Computed values

crystal & symmetry & system & method & remark & result & measured \\
\hline
C10 Si8 Sn1 Ta1 & Pm & - & rev-vdW-DF2 & - & calculated VBM–CBM gap 0.00 eV & - \\
Hg5Se2Te3 & Imm2 & Al substituting for Hg (site 3 of 3), 20% Al & PBE & - & calculated HOMO-LUMO energy gap ΔE$_{HL}$ 0.000 eV & - \\
K8 S1 Se3 & Pm-3m & - & PBE & - & G$_{VRH}$ 8.69 GPa; VRH Young's modulus 22.16 GPa; highest Gamma-point phonon wavenumber of the calculated cell 152.8 cm-1; formation energy referenced to the Fm-3m phases of K$_2$Se and K$_2$S 2.278 meV atom⁻¹; Voigt-Reuss-Hill Poisson ratio ν$_{VRH}$ 0.275; polycrystalline longitudinal sound velocity 3.625 km s⁻¹ & - \\
TaWMo2 & P2/m & Zr substituting for Ta, 25% Zr & PBEsol & - & unit-cell parameter a 2.771 Å; b 4.465 Å; length of lattice vector c 5.277 Å; average distance from the dopant site to its 8 nearest neighbors 2.778 Å; volume change per atom 0.958 % & - \\
Bi3 O4 Sc1 Se2 & Amm2 & - & PBEsol & - & enthalpy of formation -1.48 eV/atom & - \\
Ti4H5 & P-42m & neutral H vacancy (site 1 of 3), 36-atom cell & PBE & - & near-Fermi-level density of states (DOS, window half-width ≈ 0.4 eV) 0.573 states/eV per atom & - \\
S8 Ti1 Zr3 & - & freestanding sheet & HSE06 & - & conduction band minimum below the vacuum level 5.24 eV & - \\
Cr1 O4 Ti1(100) slab & Pmn2$_1$ & 5.8 Å film & WC & - & conduction band minimum below the vacuum level 5.16 eV & - \\
α-Ti & P63/mmc & (10-10) surface, 20.1 Å film & MEAM (force field) & - & specific surface energy 2.31 J m⁻² & Ti (P63/mmc): mean surface energy 1.7 J/m² \\
Mg1 O2 Sn1 & Pm & In$_{\mathrm{Mg}}$ (site 2 of 3), 1 in 6 & PBEsol+D3(BJ) & doubtful: the k-points may have missed a band edge, or a crossing of bands & calculated widest DOS gap near the Fermi level E$_F$ 0.636 eV & - \\
CoCuAs4 & P-1 & (110) surface, 11.6 Å film & PBE & - & vacuum work function 4.77 eV & - \\
Ge2Sb4SeTe7 & Cm & sheet, 2 layers & r²SCAN+rVV10 & doubtful & ionisation energy 4.26 eV & - \\
As1 Be1 Li1(100) slab & P4/nmm & 11.3 Å film & PBE & - & specific surface energy 0.57 J m⁻² & - \\
Pb1 S2 Ta1 & P6$_3$/mmc & - & MACE-MPA-0 (machine-learned potential) & - & mean atomic volume 22.3 Å³/atom & - \\
BaSrF2I2 & Imma & - & LAK & doubtful: it includes the strain energy of another functional's geometry & enthalpy of formation -3.28 eV/atom & - \\
cubic CsHgCl$_3$ & - & Cs$_{\mathrm{i}}^{0}$, 40-atom cell, from the pure elements & PBE & doubtful: it includes the strain energy of another functional's geometry & E$_f$ -0.89 eV & - \\
Ga8 S1 Se7 & P3m1 & - & PBE+D3(BJ) & - & unit-cell parameter a 3.760 Å; length of lattice vector c 31.62 Å & - \\
Ca1 Ni2 Si1(10-10) slab & P6$_3$/mmc & 10.3 Å film & LDA & - & vacuum work function 3.87 eV & - \\
tantalum(IV) carbide & I4/mmm & B$_{\mathrm{C}}$, under -2% of biaxial strain in the (001) plane, 1 in 16 & PBE & doubtful: the k-mesh, or the interpolation on it, may be too coarse & near-Fermi-level density of states (DOS, window half-width ≈ 0.4 eV) 0.314 states/eV per atom & - \\
zinc(II) sulfide & Cm & v$_{\mathrm{S}}^{0}$ (site 5 of 5), 30-atom cell, S-rich & PBE & - & E$_f$ 3.80 eV & - \\
C5 Ge3 Pb4 Si4 & Pm & - & MACE-MPA-0 (machine-learned potential) & - & enthalpy of formation 0.65 eV/atom & - \\
L12 Au3Ag & Pm-3m & (111) surface, 7.0 Å film & EAM (force field) & - & specific surface energy 0.94 J m⁻² & - \\
RhO2 & P42/mnm & - & r2SCAN & - & near-Fermi-level density of states (DOS, window half-width ≈ 0.4 eV) 0.563 states/eV per atom & - \\
C5 Ge1 Si6 & Cm & S$_{\mathrm{C}}$ (site 3 of 5), 1 in 15 & LDA & - & near-Fermi-level density of states (DOS, window half-width ≈ 0.4 eV) 0.144 states/eV per atom & - \\
Co1 Fe4(001) slab & I4/mmm & 7.1 Å film & SevenNet-l3i5 (machine-learned potential) & - & specific surface energy 3.19 J m⁻² & - \\
SnSiO4 & P-421m & Ti substituting for Sn, 1 in 4 & HSE03 & - & calculated widest DOS gap near the Fermi level E$_F$ 3.342 eV; calculated HOMO-LUMO energy gap ΔE$_{HL}$ 3.342 eV & - \\
rocksalt rubidium hydride(110) slab & Fm-3m & 6.3 Å film & LDA (VWN) & doubtful: it includes the strain energy of another functional's geometry & specific surface energy 0.34 J m⁻² & - \\
I1 Mo1 P1 & P6$_3$mc & - & r²SCAN+rVV10 & - & unit-cell parameter a 3.389 Å; length of lattice vector c 12.67 Å; D$_{calc}$ 6.688 g cm⁻³; avg. NN distance r$_{NN}$ 2.559 Å; mean interlayer spacing ⟨d⟩ 6.335 Å & - \\
AlB2-type hafnium diboride & P6/mmm & v$_{\mathrm{B}}^{0}$, 24-atom cell, B-rich & PBE & - & E$_f$ 3.60 eV & - \\
MgMn2Ir & Ama2 & - & MACE-MPA-0 (machine-learned potential) & not the ground state & softest optical mode frequency at q = 0 (negative if unstable) 66.35 cm-1 & - \\
carborundum(10-10) slab & P6$_3$/mmc & 7.5 Å film & PBE & - & specific surface energy 2.92 J m⁻² & SiC (hexagonal, P63mc): mean surface energy 3 J/m² \\
Cd1 Mg1 O3 Zn1(11-20) slab & P3m1 & 10.1 Å film & PBE & - & avg. NN distance r$_{NN}$ 1.987 Å; z$_{max}$ − z$_{min}$ of the slab's atomic positions 9.047 Å; minimum distance between any two atoms 1.881 Å & - \\